| Compound | Case | Method | Remark | Result |
|---|---|---|---|---|
| O vacancy near the polar 4H-SiC/SiO2 interfaces (model 3) | 3.8 Å into a-SiO2 from interface 1, SiO2/4H-SiC(0001) (Si face), 2 Si neighbors | HSE06 | one site in one model | total spin magnetic moment (q = 0) 0.00 Bohr magnetons; d(Si–Si), shortest across the vacancy in the 0 charge state 2.50 Å |
| Ga dangling bond (backed by two As and one O) with added NH2 near the interface of Al2O3 on cation-terminated In0.5Ga0.5As(001) | interface 1 (cation-terminated upper (001) face of In0.5Ga0.5As under Al2O3), 0.4 Å into In0.5Ga0.5As | HSE06 | one site in one model | total spin magnetic moment (q = 0) 0.00 Bohr magnetons |
| near-interface V_Al in a pseudomorphic Al0.5Ga0.5N/GaN(0001) heterostructure | 1.6 Å into Al0.5Ga0.5N off interface 1, where GaN presents its Ga face (0001) to Al0.5Ga0.5N, 4×N coordination | HSE06 | one site in one model; the defect moves or rebonds away from this site | total spin magnetic moment (q = +3) 0.00 Bohr magnetons; d(N–N), shortest across the vacancy in the +3 charge state 1.26 Å |
| C_O + H near the interface of amorphous HfO2 on amorphous InGa3Zn2O8 | in the amorphous InGa3Zn2O8, 6.8 Å away from interface 2 | HSE06 | one site in one model | total spin magnetic moment (q = 0) 1 Bohr magnetons; highest Hirshfeld atomic spin density, on C, q = 0 0.63 Bohr magnetons |
| nitrogen vacancy near the interface of (1-100)-oriented GaN with Si3N4 | 1.6 Å into the GaN from interface 2, site bonded to 4 Ga | HSE06 | one site in one model; a charge may be bound only by the small cell | total spin magnetic moment (q = -3) 0.00 Bohr magnetons; d(Ga–Ga), shortest across the vacancy in the -3 charge state 2.35 Å |
| SiO2 on Si0.75Ge0.25(110) strained to Si | Si dangling bond (backed by three Si, a centre of the Pb family) with Sb in place of the Si near the interface, 0.8 Å into the Si0.75Ge0.25 from interface 2 | HSE06 | one site in one model | total spin magnetic moment (q = 0) 0.00 Bohr magnetons; shortest bond length of the Sb atom, to Si, charge state 0 2.556 Å; partial charge of the antimony atom from intrinsic atomic orbitals, charge state 0 0.07 e |
| W_Ga + H near the interface of amorphous HfO2 on amorphous InGaZnO4 | in the amorphous InGaZnO4, 6.1 Å away from interface 1 | HSE06 | one site in one model | total spin magnetic moment (q = +4) 0.00 Bohr magnetons |
| one HCl molecule on free-standing monolayer 1H-MoS2, vacancy of one Mo plus all six S neighbours | physically adsorbed | rev-vdW-DF2 on r2SCAN+rVV10 geometries | the molecule can also react with the sheet | total spin magnetic moment 6 Bohr magnetons |
| O vacancy with added NH near the interface of SiO2 on Si0.5Ge0.5(001) strained to Si | 0.3 angstroms inside the Si0.5Ge0.5 from interface 1 | HSE06 | one site in one model; the passivant doesn't stay bonded at the defect; its rebonding leaves an atom further out short of a bond | total spin magnetic moment (q = -2) 0.00 Bohr magnetons |
| V_N–2H complex near the Si3N4/Si(001) interface | in the amorphous Si3N4, 2.1 Å away from interface 1 | HSE06 | one site in one model | total spin magnetic moment (q = 0) 1 Bohr magnetons; highest Hirshfeld atomic spin density, on Si, q = 0 0.52 Bohr magnetons |
| one chlorine atom on free-standing single-layer hexagonal BN containing a single nitrogen vacancy | permeation TS, relaxed defect asymmetric about the sheet plane, one side designated upper | rev-vdW-DF2 on r2SCAN+rVV10 geometries | - | total spin magnetic moment 0.00 Bohr magnetons; magnitude of the largest atomic moment opposing the main one, in its PAW sphere 0.32 Bohr magnetons; largest on-site moment in the PAW sphere, magnitude 0.32 Bohr magnetons |
| interstitial O near the interface of amorphous HfO2 on amorphous In2O3 | 2.5 Å into the amorphous HfO2 from interface 1, bonded to 2 Hf + 1 O at charge +2, bonded to 3 Hf at charge -2 | HSE06 | one site in one model; the defect moves or rebonds away from this site | total spin magnetic moment (q = -1) 1 Bohr magnetons; shortest bond length of the O atom, to Hf, charge state -1 1.938 Å; partial charge of the oxygen atom from intrinsic atomic orbitals, charge state -1 -0.74 e; highest Hirshfeld atomic spin density, on O, q = -1 0.61 Bohr magnetons |